compound; space group; case; theory; V/N [Å^3/atom]
Tl2Pb2S3; C2/m, monoclinic; -; DFT (r2SCAN); 29.0
Ag4SnSb; P4/mmm, tetragonal; +0.5% (110) biaxial strain; DFT (PBEsol); 19.6